Computed values

Calculations on the reaction O-SiCl3* + H2O + pyridine → O-SiCl2(OH)* + pyridine·HCl (co-reactant's ligand exchange; following O-H* + SiCl4 → O-SiCl3* + HCl; the grafted Si is bonded to one O of the surface) on α-cristobalite SiO₂(101) surface with 4.9 single silanol groups/nm² (in-plane supercell area of 1.63 nm²) with RPBE//r2SCAN+rVV10 (remark: r2SCAN+rVV10 missed its lab check on barriers; a higher saddle may lie on the way; the saddle covers only a later part of the step) yield a reaction barrier with respect to the adsorbed initial state of 0.58 eV, a barrier height measured from the separated reactants of -0.08 eV and an effective barrier with desorption included (largest climb from any state to a later one along the reaction path) of 0.58 eV.